Crystal; Case; Theory; Remark; Result
an O vacancy near the interface of amorphous Al2O3 on amorphous InGa3Zn2O8; 5.0 Å into the amorphous InGa3Zn2O8 from interface 2, at a site bonded to 2 Ga + 2 Zn; HSE06; "one site in one model; one charge is only metastable; the glass itself may hold the carrier; not converged with the cell's size; a lower structure may be missing; this method missed its lab check"; "(+2/+1) charge transition level above the a-InGa3Zn2O8 VBM 3.39 eV; energy from the +2/+1 transition level up to the amorphous InGa3Zn2O8 CBM -0.53 eV; (+2/+1) charge transition level above the a-Al2O3 VBM 2.98 eV; energy from the +2/+1 transition level up to the amorphous Al2O3 CBM 2.45 eV; (+2/0) charge transition level above the a-InGa3Zn2O8 VBM 2.92 eV; energy from the +2/0 transition level up to the amorphous InGa3Zn2O8 CBM -0.06 eV"
V_O defect in the interface region of a-HfO2 on a-InGa3Zn2O8; 1.0 Å deep in the a-HfO2 layer measured from interface 1, bonded to 3 Hf; r²SCAN; "one site in one model; one charge is only metastable; includes a wider rearrangement of the stack; a lower structure may be missing; the same calculation in HSE06 missed its lab check"; "(+2/+1) charge transition level above the a-InGa3Zn2O8 VBM 4.01 eV; (+2/0) charge transition level above the a-InGa3Zn2O8 VBM 3.55 eV"